α-cristobalite SiO2(101) with 4.9 single silanols per nm², C atom (in C6H14NSi; bonded to 2 H, N and C; one of 2 alike) of the adsorbed product of the step O-H* + SiMe3(NC4H8) → O-SiMe2(NC4H8)* + CH4, coverage 0.61 per nm² by HSE06 ΔSCF on r2SCAN+rVV10 geometries (remark: its lab check passed, but had no case like this; the product may have lower forms) → E_B(C 1s) (adsorbate-free surface E_vac = 0, calibrated to one experimental line) 291.14 eV
2H-WS2 (P63/mmc), vacancy of W next to a vacancy of W, 2H polytype, at the measured lattice, charge 0, atom: S with 2 S at 2.10 to 2.57 Å and 2 W at 2.31 to 2.83 Å, part of the defect by DFT-r2SCAN → S Bader charge q (ground state) -0.15 e
cleavage of the Bi(NH2)–NH2 bond in gas-phase Bi(NH2)2 by B2GP-PLYP-D3(BJ)//ωB97X-D3(BJ) (remark: not checked against measurements) → bond strength (BDE, 0 K) 1.94 eV
Al(CH3)ClI adsorbed on Al-terminated theta-CuAl2(001) by optB88-vdW//rev-vdW-DF2 (remark: the same calculation in rev-vdW-DF2 missed its lab check) → surface binding energy of the adsorbate, E_b (negative if bound) -1.91 eV, formation energy w.r.t. Al(s) + CH4(g) + HCl(g) + HI(g) + H2(g) -3.55 eV
amorphous InGaZnO4, O atom (bonded to 1 Ga and 2 Zn; 2.49 Å from the defect) at an O vacancy holding two H (charge +2; as one H on metal and a hydroxyl; the missing O was bonded to 2 In, 1 Ga and 1 Zn; nearest metals In at 2.0 Å, Zn at 2.1 Å, Ga at 2.3 Å, In at 2.8 Å and Zn at 3.2 Å) by DFT-r2SCAN (remark: not checked against measurements; a learned potential made the glass; without the cell's charged background, about 0.2 eV higher per unit of positive charge; with the core hole its sign may differ) → ΔE_B(O 1s, initial state) with respect to the pristine-film O average -0.04 eV, initial-state O 1s core-level binding energy shift relative to the same atom in the defect-free structure 0.24 eV
CH3CH(CH3)OH* → CH3CH(CH3)O* + H* on EtCp-precovered Ru(0001) (1.9 EtCp/nm²), lateral cell area: 1.59 nm² by r2SCAN+rVV10//rev-vdW-DF2 (remark: the same calculation in rev-vdW-DF2 missed its lab check on clean surfaces' barriers; any barrier to entering the layer is left out) → apparent activation barrier, referenced to the gas-phase reactant -0.41 eV
otherwise clean 2×1-reconstructed Si(001) under an in-plane strain of −3.0%, reaction PH2* → PH* + H* (decomposition of an adsorbed fragment; the group's H moves to a surface Si atom that is two bonds from its site, and its P atom bonds to a surface Si atom that is two bonds from its site) at the two atoms of one dimer (Si-PH2 and Si-H), lateral cell area of 2.22 nm² by r2SCAN+rVV10 (remark: not checked against measurements; a bare dimer is flat rather than buckled in some state) → energy change of the reaction -0.41 eV, ΔE_rxn, product at the best site found -0.74 eV
the reaction MoCp(CO)2(NO)* + H* → Mo(CO)2(NO)* + CpH* on Mo(110) precovered with 11.4 H per nm², 1.75 nm² cell by harmonic transition-state theory on RPBE//rev-vdW-DF2 (remark: an adsorbed state may be short-lived; only an estimate, as no saddle converged; may be too fast, as any rise to the separated fragments isn't counted) → log10(k_f/s⁻¹) at 200 °C, per site at unit coverages -36.4, log10(k_f/s⁻¹) at 300 °C, per site at unit coverages -27.3, log10(k_f/s⁻¹) at 400 °C, per site at unit coverages -20.9
β-Si3N4(0001) with 6.0 OH/nm² and 6.0 NH/nm², reaction O-[C3H9Si]* + HfCl4 → O-HfCl3* + [C3H9Si]Cl at a full inhibitor layer of (dimethylamino)trimethylsilane (bound by SiMe3(NMe2) + H* → SiC3H9* + C2H7N; 2.0 per nm²), supercell area 1.50 nm², p_gas = 10 Pa by transition-state theory on r2SCAN+rVV10 (remark: not checked against measurements; the slab has a lower form; with estimated vibrations) → log₁₀ of the Arrhenius prefactor for the surface reaction starting from the adsorbed state, in s⁻¹, at 250 °C 11.5, log10 of the surface reaction rate constant relative to the adsorbed state, k in s⁻¹, T = 250 °C -5.9
WSi2 (I4/mmm, tetragonal), freestanding NW (wire axis ∥ [001], D = 0.63 nm), 18-atom W6Si12 repeat unit by RPBE on rescaled r2SCAN geometries (remark: not checked against measurements) → excess energy with respect to bulk at 0 K 1.156 eV atom⁻¹, surface excess energy based on nominal area at 0 K 2.12 J/m2
monoclinic HfO2 (P2_1/c, monoclinic), Cr_i center, dopant-favourable growth limit, μ_Cr − μ_Cr(elemental) = 0 eV by r2SCAN with HSE06 band edges (remark: a lower state may be missing; an unsure finite-size correction; not checked against measurements) → charge-state +5 formation energy (E_F at the VB maximum) -7.34 eV, charge-state +4 formation energy (E_F at the VB maximum) -7.17 eV, charge-state +3 formation energy (E_F at the VB maximum) -6.33 eV
gas-phase dissociative ionization e⁻ + SiEtCl → SiCl⁺ + C2H5 + 2 e⁻ by ωB97M-V//ωB97X-D3(BJ) (remark: not checked against measurements) → 0 K thermochemical threshold energy 10.13 eV